DFT results

At the DFT (PBEsol) level, tungsten as a solute on the (0001) face of Ru (P63/mmc, no. 194) (unreconstructed, with the B step (close-packed, with a triangular microfacet), on the vicinal (01-19) surface with terraces 10.5 Å wide on average, between A and B steps in turn, one W per 8.1 Å of step, with W in place of a top-layer Ru atom at the step's foot) (remark: converged only to about 0.04 eV) shows a WF shift vs. the pristine surface of -0.01 eV.
According to DFT (PBEsol), palladium as a solute on the (110) face of Mo (Im-3m, no. 229) (unreconstructed, with the step along [1-11], on the vicinal (5 4 -1) surface with terraces 11.5 Å wide, one Pd per 8.1 Å of step, with Pd in place of a step-edge Mo atom) (remark: converged only to about 0.04 eV) has a WF shift vs. the pristine surface of 0.02 eV.
At the DFT (PBEsol) level, silver as a solute on the (111) face of Co (Fm-3m, no. 225) (unreconstructed, with the B step (close-packed, with a triangular microfacet), on the vicinal (332) surface with terraces 11.3 Å wide, one Ag per 7.3 Å of step, with Ag in place of a top-layer Co atom in the terrace's middle) (remark: converged only to about 0.04 eV) shows a WF shift vs. the pristine surface of -0.01 eV.
According to DFT (PBEsol), ruthenium as a solute on the (111) face of Rh (Fm-3m, no. 225) (unreconstructed, with the B step (close-packed, with a triangular microfacet), on the vicinal (332) surface with terraces 12.3 Å wide, one Ru per 8.0 Å of step, with Ru as an adatom on the terrace, in an hcp hollow) (remark: converged only to about 0.04 eV) has a WF shift vs. the pristine surface of -0.33 eV.
According to DFT (PBEsol), atomic carbon adsorbed on the (110) surface of NiAl (Pm-3m, no. 221) (unreconstructed, with the step along [1-11], on the vicinal (5 4 -1) surface with terraces 10.5 Å wide, one C per 9.9 Å of step, with C at the step, bonded to 1 Ni of the step's foot, 1 Ni of the terrace, 1 Al of the terrace and 1 Al of the step's foot) (remark: converged only to about 0.04 eV) has a WF shift vs. the pristine surface of -0.02 eV.
According to DFT (PBEsol), the solute W on the (111) surface of Ir (Fm-3m) (unreconstructed, with the B step (close-packed, with a triangular microfacet), on the vicinal (332) surface with terraces 12.5 Å wide, one W per 8.1 Å of step, with W in place of a step-edge Ir atom) (remark: converged only to about 0.04 eV) has a WF shift vs. the pristine surface of 0.03 eV.